DFT results

compound  case  method  remark  solute segregation energy with respect to the most stable solute site in bulk Rh (negative for attraction) [eV]
fcc-Rh bicrystal with interstitial O at the asymmetric Σ27 (1 -4 1)/(-11 -4 5) interface, 35.4° misorientation  site at rank 3 of 146 in descending stability according to a machine-learned interatomic potential, solute atoms per area 1.09 nm⁻²  DFT (r2SCAN)  not checked against measurements  -2.10